DFT results

compound, space group, theory, remark, γ_surf [J m⁻²]
Ba2Sr2MnFeTaWO12(100) slab, Cc, r²SCAN, may be polar, 1.0